cleavage of the Ti–O bond by aqueous OH⁻ in the Ti(OH)3-OTi(OH)3 cluster model of TiO2, hydrolysis route, +1 explicit H2O, 1 M etchant by ωB97M-V/C-PCM//B3LYP-D4 (remark: this method missed its lab check; includes the metal's uptake of water; the metal may hold too few waters; with so few waters the separated reactants lie too high, so the etchant seems too reactive; forms with a further bridge, which can be much lower, were left out) → ΔG(separated reactants → reactant complex) at 25 °C -85.5 kJ/mol, activation free energy ΔG‡ for breaking the Ti-O bond at 25 °C (referenced to infinitely separated reactants) -60.2 kJ/mol, Gibbs free energy of the product complex relative to the separated reactants at 25 °C -64.5 kJ/mol
aqueous cleavage of the Si-P bond of Si(OH)3-PH2 (a cluster model of phosphorus-doped silicon) by HF, associative pathway, 3 additional explicit waters, etchant concentration 1 mol/L by DLPNO-CCSD(T)/CBS//B3LYP-D4 plus ωB97M-V/SMD solvation (remark: this method missed its lab check) → ΔG(separated reactants → reactant complex) at 25 °C 23.3 kJ/mol, ΔG‡(TS1) relative to separated reactants (Si–F formation + 2 H transfers, 25 °C) 71.1 kJ/mol, Gibbs free energy of the intermediate (adduct) relative to the separated reactants at 25 °C 43.5 kJ/mol, free energy of the second transition state (Si–P bond breaking and hydrogen transfer) with respect to the isolated reactants at 25 °C 59.4 kJ/mol, Gibbs free energy of the product complex relative to the separated reactants at 25 °C -93.9 kJ/mol
Si–N bond-breaking reaction between HF and Si(NH2)2(OH)-NHSiH3 (silicon nitride in the cluster approximation) under aqueous conditions, no further explicit solvent waters, etchant at 1 M, associative pathway by ωB97M-V/SMD//B3LYP-D4 (remark: this method missed its lab check) → ΔG(separated reactants → reactant complex) at 25 °C -7.7 kJ/mol, G_rel of the 1st TS (forming Si–F bond, 25 °C, zero at separated reactants) 12.1 kJ/mol, free-energy difference at 25 °C (first intermediate, an adduct, minus separated reactants) -73.9 kJ/mol, ΔG of TS2 vs. separated reactants (H transfer, 25 °C) 42.8 kJ/mol, Gibbs free energy of the second intermediate (adduct) relative to the separated reactants at 25 °C -9.7 kJ/mol, G_rel of the 3rd TS (Si-N bond-breaking step, T = 25 °C, zero at isolated reactants) -3.7 kJ/mol
HF–HCl mixed-etchant cleavage of the Si-O bond of Si(OH)F2-OH in aqueous solution, explicit solvation by 3 extra waters, 1 molar etchant in preassociated form, associative channel by ωB97M-V/SMD//B3LYP-D4 (remark: this method missed its lab check) → ΔG(separated reactants → reactant complex) at 25 °C 16.2 kJ/mol, free energy of TS1 (Si–F formation with H transfer) relative to the isolated reactants at 25 °C 39.7 kJ/mol, free-energy difference at 25 °C (first intermediate, an adduct, minus separated reactants) 13.8 kJ/mol, ΔG of TS2 vs. separated reactants (H transfer, 25 °C) 27.4 kJ/mol, Gibbs free energy of the second intermediate (adduct) relative to the separated reactants at 25 °C 4.8 kJ/mol, G_rel of the 3rd TS (Si-O bond-breaking step, T = 25 °C, zero at isolated reactants) 18.9 kJ/mol
aqueous-phase hydrolysis of the Ga-N linkage by H3O⁺ in the Ga(OH)2(H2O)-NH2 cluster representing GaN, 3 extra explicit H2O, [etchant] = 1 M, hydrolysis pathway by PBE0-D3(BJ)/SMD//B3LYP-D4 (remark: this method missed its lab check; includes the metal's uptake of water; the metal may hold too few waters) → ΔG(separated reactants → reactant complex) at 25 °C -17.9 kJ/mol
the aqueous cleavage of the Si-Si bond of SiF2-Si on an edge of a ten-atom cage cut from silicon and capped with H, as on a (100) face (a cluster model of silicon) by HF with H3O⁺, 3 further explicit waters, etchant at 1 mol/L, its parts already together, associative path by ωB97M-V/SMD//B3LYP-D4 (remark: this method missed its lab check) → ΔG(separated reactants → reactant complex) at 25 °C 35.9 kJ/mol, free energy of TS1 (Si–F formation with H transfer) relative to the isolated reactants at 25 °C 46.7 kJ/mol, free-energy difference at 25 °C (first intermediate, an adduct, minus separated reactants) 43.5 kJ/mol, Gibbs free energy of the second intermediate (bond cleaved, new group on the central atom) relative to the separated reactants at 25 °C 86.8 kJ/mol, free energy of the third transition state (2 hydrogen transfers) relative to the isolated reactants at 25 °C 93.1 kJ/mol, Gibbs free energy of the product complex relative to the separated reactants at 25 °C -86.0 kJ/mol
Si-C cleavage by HF2⁻(aq) in SiF3-CH2CH2SiH3 (cluster model for SiC or SiCO), associative pathway, 3 additional explicit waters, etchant concentration 1 mol/L by r2SCAN-D4/SMD//B3LYP-D4 (remark: this method missed its lab check) → ΔG(separated reactants → reactant complex) at 25 °C 29.3 kJ/mol, G_rel of the 1st TS (forming Si–F bond, 25 °C, zero at separated reactants) 30.7 kJ/mol, free-energy difference at 25 °C (first intermediate, an adduct, minus separated reactants) -0.9 kJ/mol, Gibbs free energy ΔG at 25 °C of the second transition state, in which the Si–F bond forms and hydrogen is transferred, referenced to infinitely separated reactants 27.0 kJ/mol, Gibbs free energy of the second intermediate (adduct) relative to the separated reactants at 25 °C 19.5 kJ/mol, TS3 ΔG relative to infinitely separated reactants, Si-C cleavage and H transfer, 25 °C 90.0 kJ/mol
HF2⁻-induced cleavage of the Sn-O bond in the Sn(CH3)2(OH)-OSn(OH)2CH3 cluster model of a tin-oxo resist, in aqueous solution, pathway with the entering group first bound to the metal, at 1 M etchant with 3 more explicit waters by r2SCAN-D4/SMD//B3LYP-D4 (remark: this method missed its lab check; includes the metal's uptake of water; the metal may hold too few waters; forms with a further bridge, which can be much lower, were left out) → ΔG(separated reactants → reactant complex) at 25 °C -5.8 kJ/mol, free energy of TS1 (Sn–F formation with H transfer) relative to the isolated reactants at 25 °C 1.9 kJ/mol, ΔG(INT1) at 25 °C relative to separated reactants (scissile bond intact, incoming non-water ligand coordinated to the metal) -29.8 kJ/mol, Gibbs free energy change at 25 °C from the separated reactants to the second intermediate, with the bond intact and a new non-water ligand on the metal center -46.5 kJ/mol, free energy of the third transition state (2 hydrogen transfers) relative to the isolated reactants at 25 °C -14.4 kJ/mol, G_rel of intermediate 3 (bond intact, new non-H2O ligand on metal, zero at separated reactants, 25 °C) -50.0 kJ/mol
aqueous Sn(OH)F2-OSn(OH)3 + F⁻ reaction (Sn–O cleavage, SnO2 cluster model), pathway with the entering group first bound to the metal, at 1 M etchant with 3 more explicit waters by PBE0-D3(BJ)/SMD//B3LYP-D4 (remark: this method missed its lab check; includes the metal's uptake of water; the metal may hold too few waters; forms with a further bridge, which can be much lower, were left out) → ΔG(separated reactants → reactant complex) at 25 °C -116.2 kJ/mol, Gibbs free energy change from the separated reactants to the bond-intact intermediate bearing a new non-water ligand on the metal center at 25 °C -154.7 kJ/mol, ΔG of TS2 vs. separated reactants (Sn–O cleavage, 25 °C) -89.7 kJ/mol, Gibbs free energy of the product complex relative to the separated reactants at 25 °C -118.2 kJ/mol
Y-O bond breaking by H3PO4(aq) in Y2O3 modeled as an Y(OH)2(H2O)-OY(OH)2(H2O) cluster, pathway with the entering group first bound to the metal, at 1 M etchant with 3 more explicit waters by PBE0-D3(BJ)/SMD//B3LYP-D4 (remark: this method missed its lab check; includes the metal's uptake of water; the metal may hold too few waters; forms with a further bridge, which can be much lower, were left out) → ΔG(separated reactants → reactant complex) at 25 °C -131.7 kJ/mol, ΔG(INT1) at 25 °C relative to separated reactants (scissile bond intact, incoming non-water ligand coordinated to the metal) -152.8 kJ/mol, Gibbs free energy change at 25 °C from the separated reactants to the second intermediate, with the bond intact and a new non-water ligand on the metal center -118.9 kJ/mol, Gibbs free energy of the product complex relative to the separated reactants at 25 °C -141.8 kJ/mol
aqueous cleavage of the Si-O bond of SiH2(SiH3)-OH (a cluster model of silicon) by OH⁻, associative pathway, 3 additional explicit waters, etchant concentration 1 mol/L by r2SCAN-D4/SMD//B3LYP-D4 (remark: this method missed its lab check) → ΔG(separated reactants → reactant complex) at 25 °C -17.1 kJ/mol, G_rel of the 1st TS (forming Si–O bond, 25 °C, zero at separated reactants) 33.5 kJ/mol, Gibbs free energy of the intermediate (adduct) relative to the separated reactants at 25 °C 14.4 kJ/mol, ΔG of TS2 vs. separated reactants (Si–O cleavage, 25 °C) 33.3 kJ/mol, Gibbs free energy of the product complex relative to the separated reactants at 25 °C -20.7 kJ/mol
the aqueous cleavage of the Hf-O bond of HfF3-OHf(OH)3 (a cluster model of HfO2) by HF with H3O⁺, 3 further explicit waters, etchant at 1 mol/L, its parts already together, a path on which the metal first binds the new group by PBE0-D3(BJ)/SMD//B3LYP-D4 (remark: this method missed its lab check; a structure keeps a stray imaginary mode; includes the metal's uptake of water; the metal may hold too few waters; forms with a further bridge, which can be much lower, were left out) → ΔG(separated reactants → reactant complex) at 25 °C -128.6 kJ/mol